Calculated properties

a-In-Ga-O (cation ratio In:Ga = 2:1), In atom (bonded to 6 O; 2.63 Å from the defect) at interstitial H (charge -1; as a hydroxyl; nearest metals In at 2.4 Å, Ga at 2.4 Å, In at 2.6 Å, In at 2.6 Å and In at 3.1 Å)
functional: LAK on r2SCAN geometries
remark: such values missed their lab check, which had only other elements; a learned potential made the glass; metals trap two of the electrons, and in HSE06 such forms are almost never as stable as charge +1; includes a lasting rearrangement of the glass
quadrupole coupling C_Q of ¹¹⁵In: -53 MHz

amorphous 4:1:1 indium-gallium-zinc oxide, In atom (bonded to 6 O; 3.16 Å from the defect) at interstitial H (charge -1; as a hydroxyl; nearest metals In at 2.5 Å, In at 2.7 Å, In at 2.8 Å, In at 3.2 Å and In at 3.3 Å)
functional: HSE06 on r2SCAN geometries
remark: such values missed their lab check, which had only other elements; a learned potential made the glass; metals trap two of the electrons, and in HSE06 such forms are almost never as stable as charge +1; includes a lasting rearrangement of the glass
quadrupole coupling C_Q of ¹¹⁵In: -117 MHz

amorphous In-Zn oxide (In:Zn = 5:1), In atom (bonded to 5 O; 2.63 Å from the defect) at two interstitial H from a split H2 (charge 0; as one H on metal and a hydroxyl; the metals nearest to either H are In at 1.8 Å, Zn at 2.3 Å, In at 2.6 Å, In at 2.8 Å and In at 3.2 Å)
functional: LAK on r2SCAN geometries
remark: such values missed their lab check, which had only other elements; a learned potential made the glass
quadrupole coupling C_Q of ¹¹⁵In: 210 MHz

amorphous In2O3, In atom (bonded to 6 O; 3.94 Å from the defect) at an O vacancy holding two H (charge +2; as one H on metal and a hydroxyl; the missing O was bonded to 4 In; nearest metals In at 2.1 Å, In at 2.1 Å, In at 2.4 Å, In at 2.6 Å and In at 3.5 Å)
functional: r2SCAN
remark: such values missed their lab check, which had only other elements; a learned potential made the glass
quadrupole coupling C_Q of ¹¹⁵In: -120 MHz
field-gradient asymmetry η: 0.46

a-In-Ga-O (cation ratio In:Ga = 3:1), In atom (bonded to 5 O and 1 H; to 6 O without the defect; 2.09 Å from the defect) at interstitial H (charge -1; as H on metal; nearest metals In at 1.7 Å, In at 2.1 Å, In at 2.9 Å, Ga at 3.0 Å and In at 3.6 Å)
functional: HSE06 on r2SCAN geometries
remark: such values missed their lab check, which had only other elements; a learned potential made the glass; usually not the lowest form at this charge; includes a lasting rearrangement of the glass
quadrupole coupling C_Q of ¹¹⁵In: 203 MHz

a-In-Zn-O (cation ratio In:Zn = 1:2), In atom (bonded to 6 O; 2.57 Å from the defect) at interstitial H (charge +1; as a hydroxyl; nearest metals Zn at 2.3 Å, Zn at 2.4 Å, Zn at 2.5 Å, In at 2.6 Å and Zn at 2.7 Å)
functional: HSE06 on r2SCAN geometries
remark: such values missed their lab check, which had only other elements; a learned potential made the glass; includes a lasting rearrangement of the glass
quadrupole coupling C_Q of ¹¹⁵In: -104 MHz

a-In-Zn-O (cation ratio In:Zn = 2:1), In atom (bonded to 6 O at 2.11 to 2.33 Å), defect-free, melt-quenched sample 4
functional: LAK on r2SCAN geometries
remark: such values missed their lab check, which had only other elements; a learned potential made the glass
quadrupole coupling C_Q of ¹¹⁵In: 82 MHz

amorphous 2:3:1 indium-gallium-zinc oxide, In atom (bonded to 7 O; to 6 O without the defect; 3.33 Å from the defect) at an O vacancy with one H 6.0 Å away (charge -1; as H on metal; the missing O was bonded to 1 In and 2 Ga; the metals nearest to the vacant site are In at 2.0 Å, Zn at 2.3 Å, Ga at 2.5 Å, Ga at 3.0 Å and In at 3.1 Å)
functional: HSE06 on r2SCAN geometries
remark: such values missed their lab check, which had only other elements; a learned potential made the glass; it may ionize in a larger cell; metals trap two of the electrons, and in HSE06 such forms are almost never as stable as charge +1
quadrupole coupling C_Q of ¹¹⁵In: 213 MHz

a-In-Zn-O (cation ratio In:Zn = 1:3), In atom (neighbours O at 2.11, 2.12, 2.13, 2.17 and 2.23 Å; nearest metal In at 3.15 Å; 3.25 Å from the defect) at interstitial H (charge +1; as a hydroxyl; nearest metals Zn at 2.3 Å, Zn at 2.4 Å, In at 2.7 Å, Zn at 2.9 Å and Zn at 3.2 Å)
functional: LAK on r2SCAN geometries
remark: such values missed their lab check, which had only other elements; a learned potential made the glass; includes a lasting rearrangement of the glass
quadrupole coupling C_Q of ¹¹⁵In: 200 MHz
field-gradient asymmetry η: 0.42

amorphous 3:2:1 indium-gallium-zinc oxide, In atom (bonded to 6 O; to 5 O without the defect; 3.41 Å from the defect) at an O vacancy holding one H (charge -1; as H on metal; the missing O was bonded to 1 In and 2 Ga; nearest metals Ga at 1.8 Å, In at 2.4 Å, Ga at 2.8 Å, In at 3.4 Å and Ga at 3.5 Å)
functional: r2SCAN
remark: such values missed their lab check, which had only other elements; a learned potential made the glass; it may ionize in a larger cell; metals trap two of the electrons, and in HSE06 such forms are almost never as stable as charge +1
quadrupole coupling C_Q of ¹¹⁵In: -239 MHz
field-gradient asymmetry η: 0.46

amorphous 10:1:1 indium-gallium-zinc oxide, In atom (bonded to 5 O; 3.51 Å from the defect) at an O vacancy holding one H (charge -1; as H on metal; the missing O was bonded to 4 In; nearest metals In at 1.7 Å, In at 1.9 Å, In at 2.6 Å, In at 2.6 Å and In at 4.0 Å)
functional: HSE06 on r2SCAN geometries
remark: such values missed their lab check, which had only other elements; a learned potential made the glass; it may ionize in a larger cell; metals trap two of the electrons, and in HSE06 such forms are almost never as stable as charge +1
quadrupole coupling C_Q of ¹¹⁵In: 332 MHz

a-In-Ga-O (cation ratio In:Ga = 1:2), In atom (bonded to 5 O at 2.09 to 2.19 Å), defect-free, melt-quenched sample 8
functional: r2SCAN with semicore states
remark: such values missed their lab check, which had only other elements; a learned potential made the glass
quadrupole coupling C_Q of ¹¹⁵In: 81 MHz

amorphous 5:1:6 indium-gallium-zinc oxide, In atom (bonded to 5 O; 3.58 Å from the defect) at interstitial H (charge -1; as a hydroxyl; nearest metals Zn at 2.5 Å, Zn at 2.6 Å, Ga at 2.6 Å, Zn at 2.7 Å and Zn at 3.0 Å)
functional: HSE06 on r2SCAN geometries
remark: such values missed their lab check, which had only other elements; a learned potential made the glass; it may ionize in a larger cell; metals trap two of the electrons, and in HSE06 such forms are almost never as stable as charge +1; includes a lasting rearrangement of the glass
quadrupole coupling C_Q of ¹¹⁵In: 182 MHz

a-In-Ga-O (cation ratio In:Ga = 1:1), In atom (bonded to 6 O at 2.17 to 2.30 Å), defect-free, melt-quenched sample 8
functional: r2SCAN with semicore states
remark: such values missed their lab check, which had only other elements; a learned potential made the glass
quadrupole coupling C_Q of ¹¹⁵In: -214 MHz

non-crystalline InGaZnO4 formed by cooling at 3 kelvin per picosecond, In atom (bonded to 4 O and 1 H; to 6 O without the defect; 2.03 Å from the defect) at an O vacancy with one H 3.6 Å away (charge -1; as H on metal; the missing O was bonded to 2 In and 1 Zn; the metals nearest to the vacant site are Zn at 1.4 Å, Ga at 1.5 Å, In at 2.4 Å, Zn at 2.9 Å and Zn at 3.5 Å)
functional: HSE06 on r2SCAN geometries
remark: such values missed their lab check, which had only other elements; a learned potential made the glass; metals trap two of the electrons, and in HSE06 such forms are almost never as stable as charge +1
quadrupole coupling C_Q of ¹¹⁵In: -161 MHz

amorphous 3:1:1 indium-gallium-zinc oxide, In atom (bonded to 4 O at 2.02 to 2.12 Å), defect-free, melt-quenched sample 7
functional: LAK on r2SCAN geometries
remark: such values missed their lab check, which had only other elements; a learned potential made the glass
quadrupole coupling C_Q of ¹¹⁵In: -250 MHz